Within rev-vdW-DF2, TaI adsorbed on Al-terminated Al3Ta(110) precovered with 17.2 Al per nm² (1.4 nm² cell) (remark: the surface itself rearranges; an adsorbed state may be short-lived) is found to have a nearest-neighbour Ta_ads–Al_surf distance of 2.63 angstrom and a Ta–I bond length in the adsorbate of 2.67 angstrom.